Calculated properties

When AcHgO6I [P312] is calculated with SCAN+rVV10, the hole mass (harmonic mean over directions) is 4.374 m_e.
We ran AM05 on K2C4N4IBr [C2/m] (remark: doubtful) and found that its hole mass (harmonic mean over directions) is 1.971 m_e.
We ran HLE17 on BaB2SiS6 [P1] (remark: doubtful) and found that its hole mass (harmonic mean over directions) is 3.398 m_e.
We ran DFT (r2SCAN) on LaLi2KP2 [P-3m1] and found that its hole mass (harmonic mean over directions) is 0.475 m_e.
When PbSrSO6 [P312] is calculated with optB86b-vdW, the hole mass (harmonic mean over directions) is 4.302 m_e.
When Sn2Mg2GeO8 [C2] is calculated with DFT (r2SCAN) (remark: doubtful), the hole mass (harmonic mean over directions) is 2.623 m_e.
When AuRbSe [Cmcm] (at the lattice parameters of CsAuSe) is calculated with DFT (r2SCAN), the hole mass (harmonic mean over directions) is 0.928 m_e.
We ran DFT-PBEsol on InNa2SbI6 [R3] and found that its hole mass (harmonic mean over directions) is 0.238 m_e, its shear modulus (Hill average) is 4.57 GPa, its Young's modulus (Hill average) is 12.41 GPa, its elastic constant C11 is 18.70 GPa and its elastic constant C12 is 11.01 GPa.
We ran r2SCAN+D3(BJ) on BiSbTe2Br2 [Pm] and found that its hole mass (harmonic mean over directions) is 1.165 m_e.
When Al6As5Sb [P-4m2] is calculated with DFT (r2SCAN) (remark: doubtful), the hole mass (harmonic mean over directions) is 0.299 m_e.
When Ba2AuP [R3m] is calculated with TASK (remark: doubtful), the hole mass (harmonic mean over directions) is 4.230 m_e.
We ran DFT-PBEsol on Ag2ZnSiTe4 [I-4] and found that its hole mass (harmonic mean over directions) is 0.158 m_e, its shear modulus (Hill average) is 18.06 GPa, its Young's modulus (Hill average) is 48.44 GPa, its elastic constant C11 is 67.88 GPa and its elastic constant C12 is 42.85 GPa.
When MnFrBr2Cl [Cmcm] is calculated with DFT-PBEsol (remark: not the ground state; doubtful), the hole mass (harmonic mean over directions) is 1.094 m_e.
When Au3RbTe2 [P-3m1] is calculated with DFT-PBEsol, the hole mass (harmonic mean over directions) is 0.355 m_e, the shear modulus (Hill average) is 6.46 GPa, the Young's modulus (Hill average) is 16.78 GPa, the elastic constant C11 is 28.03 GPa, the elastic constant C12 is 11.08 GPa and the elastic constant C13 is 13.55 GPa.
We ran DFT-PBEsol on CsLiZrBr4Cl2 [C2] (remark: doubtful) and found that its hole mass (harmonic mean over directions) is 5.222 m_e.
When Ga2MgTe3Se [P1] is calculated with DFT-PBEsol, the hole mass (harmonic mean over directions) is 0.314 m_e, the shear modulus (Hill average) is 16.10 GPa, the Young's modulus (Hill average) is 40.98 GPa, the Poisson's ratio (Hill average) is 0.273 and the longitudinal speed of sound in a polycrystal is 3.218 km/s.
We ran DFT-PBEsol on PbCd2O4 [C2/m] and found that its hole mass (harmonic mean over directions) is 1.142 m_e, its shear modulus (Hill average) is 21.55 GPa, its Young's modulus (Hill average) is 58.79 GPa and its longitudinal speed of sound in a polycrystal is 3.502 km/s.
When SrNaN [I4mm] is calculated with TASK, the hole mass (harmonic mean over directions) is 0.751 m_e.
We ran HSE06+D3(BJ) on GaAgP2Se5S [P1] and found that its hole mass (harmonic mean over directions) is 0.591 m_e, its shear modulus (Hill average) is 19.95 GPa, its Young's modulus (Hill average) is 50.61 GPa, its highest zone-centre vibration of the computed cell is 553.3 cm⁻¹, its energy of mixing from AgGaP2S6 and AgGaP2Se6 in the C2 structure is 1.777 meV/atom and its Poisson's ratio (Hill average) is 0.269.
We ran TASK on BeZnS2 [P3m1] and found that its hole mass (harmonic mean over directions) is 0.625 m_e.
When NaCl2F [P4/mmm] is calculated with TASK, the hole mass (harmonic mean over directions) is 1.717 m_e.
When TiSi2C3 [P3m1] is calculated with DFT-PBEsol, the hole mass (harmonic mean over directions) is 0.745 m_e, the shear modulus (Hill average) is 80.40 GPa, the Young's modulus (Hill average) is 212.7 GPa, the elastic constant C11 is 391.2 GPa and the elastic constant C12 is 114.2 GPa.
When KAsS2 [P-3m1] is calculated with SCAN, the hole mass (harmonic mean over directions) is 0.936 m_e.
We ran r2SCAN+D4 on Cu2Na4RbCsS4 [Cmmm] and found that its hole mass (harmonic mean over directions) is 1.705 m_e.
When YRbSeTe [R3m] is calculated with DFT (LDA), the hole mass (harmonic mean over directions) is 0.366 m_e.
When Cs2Ga2As2O [C2/m] is calculated with DFT (r2SCAN) (remark: doubtful), the hole mass (harmonic mean over directions) is 1.605 m_e.
We ran r2SCAN+D3(BJ)-ATM on Li6NO5I [F-43m] (remark: doubtful) and found that its hole mass (harmonic mean over directions) is 2.924 m_e.
When Al3GaP3Sb [Pmm2] is calculated with WC (remark: doubtful), the hole mass (harmonic mean over directions) is 0.357 m_e.
When GaB2NP2 [P3m1] is calculated with DFT (r2SCAN), the hole mass (harmonic mean over directions) is 0.359 m_e.
When AlGa2LuO6 [R-3] is calculated with WC, the hole mass (harmonic mean over directions) is 2.190 m_e.
We ran DFT (r2SCAN) on Mg2VAs3 [Cmc21] (remark: doubtful: the gap is so narrow that the bands may be inverted) and found that its hole mass (harmonic mean over directions) is 0.543 m_e.
We ran DFT (LDA) on BiSc2SbO8 [Cmmm] and found that its hole mass (harmonic mean over directions) is 1.581 m_e.